OH-terminated bixbyite Y2O3(111) with a bridging OH density of 3.1 nm⁻², surface Y atom (bonded to 5 O, and to Cl of the adsorbate; 1.5 Å below the adsorbate-free surface's top heavy atom; one of 3 alike) beside the adsorbed product of the step O-H* + TiCl4 → O-TiCl3* + HCl, surface concentration Γ = 0.52 nm⁻² / r²SCAN ΔSCF on r²SCAN+rVV10 geometries (remark: its lab check passed, but had no case like this; its calibration, in a metal, may not carry over; the product may have lower forms; less sure for a transition metal in a compound) / core-level Y 3d5/2 binding energy (from the vacuum level of the adsorbate-free surface, calibrated to one measured line) 160.31 eV